Calculated properties

When the (001) surface plane of LaO₃ in Cmcm (slab thickness = 10.4 Å) is calculated with HSE06, the calculated band gap is 0.00 eV. We ran r²SCAN on Ba2Cu2SO3 in Fmmm and found that its calculated band gap is 0.00 eV. When Au₈Al in C2/m is calculated with HISS, the calculated band gap is 0.00 eV. When the (100) surface plane of ScPdCu in Cmcm (slab thickness = 4.2 Å) is calculated with r²SCAN, the calculated band gap is 0.00 eV. We ran HSE06 on the (100) surface plane of ordered ZrIn₀.₅Al₀.₅ in I4/mmm (slab thickness = 4.3 Å) and found that its calculated band gap is 0.00 eV. We ran r²SCAN on the (110) surface plane of TiHg in P4/mmm (slab thickness = 12.7 Å) and found that its calculated band gap is 0.00 eV. When the (110) surface plane of Mg₂ZnS₂Se in Cmc2₁ (slab thickness = 12.0 Å) is calculated with HISS, the calculated band gap is 4.44 eV. We ran GGA-PBEsol on the (110) surface plane of InNiBi in F4̄3m (slab thickness = 4.5 Å) and found that its calculated band gap is 0.00 eV. When the (101) surface plane of Zr₄Ag in I4/mmm (slab thickness = 9.4 Å) is calculated with HISS, the calculated band gap is 0.00 eV. We ran r²SCAN on Cd2BiSbO6 in R3 and found that its calculated band gap is 2.15 eV. We ran r²SCAN on LaY₂Fe₈Ni in R3m and found that its calculated band gap is 0.00 eV. When HfNbCSn in P3̄m1 is calculated with SG4, the calculated band gap is 0.00 eV. When the (101̄0) surface plane of Mn₂Fe₃Al₄ in P3̄m1 (slab thickness = 7.1 Å) is calculated with HISS, the calculated band gap is 0.00 eV. We ran HSE12s on the (112̄0) surface plane of TiAgIn in P6₃/mmc (slab thickness = 7.0 Å) and found that its calculated band gap is 0.00 eV. We ran PBEsol+D3 on ordered RbMg₀.₅Zn₀.₅AuTe₂ in C222 and found that its calculated band gap is 1.67 eV. When the (101) surface plane of Zr₄CuAs in P4/mcc (slab thickness = 8.3 Å) is calculated with HSE06, the calculated band gap is 0.00 eV. We ran HSE12s on the (100) surface plane of TiNi₂Cu in Pmmn (slab thickness = 8.3 Å) and found that its calculated band gap is 0.00 eV. We ran LDA on Pb₄Si₄Ge₃C₅ in Imm2 and found that its calculated band gap is 0.00 eV. When the (100) surface plane of KAg₂VO₄ in I4̄2m (slab thickness = 8.7 Å) is calculated with r²SCAN, the calculated band gap is 1.40 eV. We ran HSE06 on the (010) surface plane of InAuNiSn in C2/m (slab thickness = 10.3 Å) and found that its calculated band gap is 0.00 eV. We ran PBEsol+SOC on the (10-10) surface of FeIrGa in P-62m (4.1 Å film) and found that its calculated band gap is 0.00 eV. We ran HSE06 on the (100) surface plane of CrPtNi₃ in C2/m (slab thickness = 12.7 Å) and found that its calculated band gap is 0.00 eV. When the (010) surface of Sr2CaP4 in Fdd2 (12.8 Å film) is calculated with HSE06, the calculated band gap is 1.61 eV. We ran HSE06 on the (11-20) surface of Sc4Pt2CuZn in R-3m (9.2 Å film) and found that its calculated band gap is 0.00 eV.